Q: What does harmonic transition-state theory on RPBE//rev-vdW-DF2 give for the reaction Ir(hfac)* + H* → Ir* + Hhfac* on Ir(111) (Hhfac: hexafluoroacetylacetone (enol), hfac: hexafluoroacetylacetonate) (remark: only an estimate, as no saddle converged)?
A: The log10 k_fwd (s⁻¹ per site, unit coverages) at 200 °C is -20.3, the log10 k_fwd (s⁻¹ per site, unit coverages) at 300 °C is -14.9, the log10 k_fwd (s⁻¹ per site, unit coverages) at 400 °C is -11.2 and the log10 of the backward rate constant in site⁻¹ s⁻¹ at 300 °C and unit coverages is 3.5.

Q: What does r2SCAN give for NbAl3 (I4/mmm) (D022, uniaxial [001] tension under a fixed hydrostatic tension of 2 GPa, all other stress components relaxed, stress and strain taken as increments from the hydrostatic state)?
A: The strain enthalpy at 15% tensile strain is 231.9 meV atom⁻¹.